monoclinic AuIr2La6Te3 (C2/m) / r2SCAN+rVV10 / Bader volume averaged over La sites: 23.3 Å^3 / Bader volume averaged over Ir sites: 34.0 Å^3 / Bader volume averaged over Au sites: 35.3 Å^3 / Bader volume averaged over Te sites: 42.1 Å^3
orthorhombic caesium chlorochromate (CsCrO3Cl) (Pnma) / r2SCAN shifted to the HSE06 gap / refractive index at 589 nm for light polarized along a: 1.90 / nb(589 nm): 1.91 / refractive index at 589 nm for light polarized along c: 1.82
tetragonal Pd2BaGeAs (I4/mmm) / r2SCAN meta-GGA (remark: metallic, and in good metals electrons carry most of the heat) / B/G: 2.29 / longitudinal sound velocity vL: 4.07 km s⁻¹ / sound velocity vT (shear mode): 2.14 km s⁻¹ / average sound velocity: 2.39 km s⁻¹ / Debye temp.: 257 K / minimal lattice thermal conductivity (k_min): 0.61 W/m·K
tetragonal Ni4HfP2 (P42/mnm) / r2SCAN meta-GGA / Bader volume averaged over Hf sites: 12.6 Å^3 / Bader volume averaged over Ni sites: 10.6 Å^3 / Bader volume averaged over P sites: 14.3 Å^3
Cs2PdF6 (Fm-3m) / r2SCAN meta-GGA / ΔHf: -2.36 eV/atom
triclinic VMnBiO5 (P-1) / r2SCAN+U / hole mass 24° off [011]: 2.7 mₑ / hole mass 15° off [01−1]: 3.2 mₑ / effective mass of holes at 6° to the bc-plane normal: 24 mₑ
SbP5O14 (Pnma) / r2SCAN meta-GGA / electron effective mass m*: 2.50 mₑ
Rb3Ce2MgSe6 (C2/m) / r2SCAN+rVV10 / Rb 4p orbital occupancy per atom: 6.0 / centroid of the occupied Rb 4p PDOS (EF = 0): -11.14 eV / Ce 5d orbital occupancy per atom: 2.0 / Ce 4f orbital occupancy per atom: 1.1 / centroid of the occupied Ce 4f PDOS (EF = 0): -0.70 eV / Se 4p orbital occupancy per atom: 4.9
orthorhombic CdCuCsF6 (Imma) / HSE06 hybrid DFT / theoretical smallest valence-to-conduction band separation at the same k-point: 3.12 eV
tetragonal Ga2Zn2Ba (P4/nmm) / r2SCAN meta-GGA / perceptual lightness L*: 77 / CIELAB a* (+ red, − green): -1 / color parameter b*: 0.00 / CIELAB chroma C*: 1
tetragonal SrLi2SiSe4 (I-42m) / r2SCAN meta-GGA / electron effective mass for density of states calculations: 0.41 mₑ / 300 K effective density of conduction-band states NC: 6.6e+18 per cm³ / energy of the next conduction band above the lowest one: 1.61 eV / effective hole mass: 0.71 mₑ / mdh*: 0.70 mₑ / effective density of states for holes at T = 300 K: 1.5e+19 per cm³
TaNb2Sb (P42/mmc), 121Sb Mössbauer spectrum / r2SCAN meta-GGA / Sb Mössbauer isomer shift with respect to InSb: 3.47 mm/s / quadrupole coupling eQV_zz at the Sb site: 0.77 mm/s / electric field gradient Vzz at Sb: -1.75 ×10²¹ V/m² / (Vxx − Vyy)/Vzz at the Sb site: 0.74
triclinic Zr4MgSc3 (P-1) / r2SCAN meta-GGA / Fermi-level density of states: 1.07 per eV per atom
orthorhombic InRh5Sc6 (Immm) / r2SCAN meta-GGA / Fermi-level density of states: 0.47 per eV per atom
CrRu2 (C2/m) / r2SCAN meta-GGA / ρλ along the worst axis: 16.6 ×10⁻¹⁶ Ω m²
monoclinic Ru2Gd5O12 (C2/m) / r2SCAN meta-GGA / electron effective mass for density of states calculations: 7.5 mₑ / 300 K effective density of conduction-band states NC: 5.2e+20 per cm³ / E(next same-spin CB) − E(lowest CB): 0.04 eV / effective hole mass: 3.8 mₑ / mdh*: 6.3 mₑ / effective density of states for holes at T = 300 K: 3.9e+20 per cm³